Computed values

[rev-vdW-DF2] N-transfer step from adsorbed CH2N to the Mo(321) surface, CH2N* → CH2* + N* (remark: this method missed its lab check): activation energy from the adsorbed reactant = 0.66 eV
[r²SCAN+rVV10//rev-vdW-DF2] H-transfer step from adsorbed CH2CNHCH2 to the Ru(0001) surface, CH2CNHCH2* → CH2CNHCH* + H* (remark: the same calculation in rev-vdW-DF2 missed its lab check): activation energy from the adsorbed reactant = 0.42 eV